r2SCAN+rVV10 gives YMgInSe3 [No. 63] (remark: has imaginary modes) a minimum phonon frequency (negative if imaginary) of -31 cm⁻¹, an upper limit of the phonon spectrum of 358 cm⁻¹ and a highest longitudinal-optic mode frequency at the Brillouin zone centre of 358 cm⁻¹. r2SCAN+rVV10 gives BaAsF [No. 63] a volume per atom of 24 Å3/atom. r2SCAN meta-GGA predicts that Mg3V2Al18 [No. 227] has a vibrational contribution to the free energy at 50 K of 45 meV per atom, a vibrational contribution to the free energy at 100 K of 43 meV per atom, a vibrational contribution to the free energy at 200 K of 32 meV per atom, a vibrational contribution to the free energy at 298 K of 12 meV per atom, a vibrational contribution to the free energy at 600 K of -92 meV per atom and a vibrational contribution to the free energy at 1000 K of -288 meV per atom. PBEsol+U gives Sr7CaIr2O12 [R32] a high-frequency dielectric constant of 6.38, an ionic permittivity of 9.87, an index of refraction of 2.53, a linear birefringence of 0.131, a below-gap reflectance of 0.187 and an electronic polarizability αe of 48.0 Å³ per formula unit.